Computed values

slab model of the antipolar orthorhombic Pbca Hf$_{0.5}$Zr$_{0.5}$O$_2$ (001) surface (free-standing, 2 cation layers), indexed with a = 10.0 Å, b = 5.2 Å, c = 5.1 Å, alternating Hf/Zr layers, no adsorbates; r2SCAN+rVV10 (remark: not checked against measurements; the film left that phase as it relaxed, and what it became depends on the search); mean bond length in cation layer 1 (counted from the surface, mean of both faces): 2.037 Å
unsupported (001) nanosheet comprising 2 cationic layers of orthorhombic Pca21-HfO$_2$, polar c axis, coverage of 2 H$_2$O per 26 Å² on each face; r2SCAN+rVV10 (remark: not checked against measurements; it may have no barrier to the lower form; only metastable); mean bond length in cation layer 1 (counted from the polarization's positive face): 2.124 Å; mean bond length in cation layer 2 (counted from the polarization's positive face): 2.185 Å